Computed values

Task: estimate the r2SCAN result for Fe$_3$Pd (No. 123).
Answer: ΔH$_f$ -0.05 eV/atom

Task: estimate the r2SCAN result for LaIr3Si2 (Imma).
Answer: ΔH$_f$ -1.03 eV/atom

Q: What does r2SCAN give for InGa$_2$Sn (No. 59)?
A: The ΔH$_f$ is 0.12 eV/atom.

Task: estimate the r²SCAN+rVV10 result for C$_{12}$H$_8$CoN$_{10}$ (No. 12).
Answer: ΔH$_f$ 0.18 eV/atom

Q: What does r²SCAN+U give for Sr2CrO4 (Pna21)?
A: The ΔH$_f$ is -2.79 eV/atom.

Q: What does r2SCAN give for LaFeAl$_{11}$ (No. 12)?
A: The ΔH$_f$ is -0.19 eV/atom.

Q: What does r²SCAN+rVV10 give for Cs$_3$MoSe$_3$ (No. 12)?
A: The ΔH$_f$ is -1.12 eV/atom.

Task: estimate the r²SCAN+rVV10 result for Tl$_4$HfS$_4$ (No. 2).
Answer: ΔH$_f$ -0.94 eV/atom

Q: What does r2SCAN give for ZrNbAu$_2$Ge$_4$ (No. 99)?
A: The ΔH$_f$ is -0.28 eV/atom.

Task: estimate the r²SCAN+rVV10 result for CsSmTe$_2$ (No. 166).
Answer: ΔH$_f$ -1.68 eV/atom

Task: estimate the r2SCAN result for Ti$_5$CoPd$_4$ (No. 25).
Answer: ΔH$_f$ -0.47 eV/atom

Task: estimate the r²SCAN+rVV10 result for ScRhCl6 (C2).
Answer: ΔH$_f$ -1.71 eV/atom

Q: What does r2SCAN give for LaIn$_2$ (No. 74)?
A: The ΔH$_f$ is -0.67 eV/atom.

Task: estimate the r2SCAN result for ZnGaSn (No. 216).
Answer: ΔH$_f$ 0.12 eV/atom

Task: estimate the r²SCAN+rVV10 result for Sr$_4$BiSbO (No. 63).
Answer: ΔH$_f$ -1.79 eV/atom

Task: estimate the r2SCAN result for TaPd$_6$Au (No. 123).
Answer: ΔH$_f$ -0.36 eV/atom

Q: What does r²SCAN+rVV10 give for Ni$_2$PtSe$_6$ (No. 12)?
A: The ΔH$_f$ is -0.36 eV/atom.

Q: What does r2SCAN give for Pd$_7$AgTe$_2$ (No. 139)?
A: The ΔH$_f$ is -0.19 eV/atom.

Task: estimate the r2SCAN result for CaLaNiIr (No. 38).
Answer: ΔH$_f$ -0.43 eV/atom

Q: What does r2SCAN give for GdPtF$_7$ (No. 14)?
A: The ΔH$_f$ is -2.82 eV/atom.

Task: estimate the r2SCAN result for YCu$_9$Sn$_2$ (No. 127).
Answer: ΔH$_f$ -0.15 eV/atom

Task: estimate the r2SCAN result for Ag$_3$Zn$_2$Al$_3$ (No. 2).
Answer: ΔH$_f$ 0.01 eV/atom

Task: estimate the r2SCAN result for CrNi$_3$Pt (No. 12).
Answer: ΔH$_f$ -0.09 eV/atom

Task: estimate the r²SCAN+rVV10 result for Tl$_3$Ce$_3$GeS$_8$ (No. 166).
Answer: ΔH$_f$ -1.34 eV/atom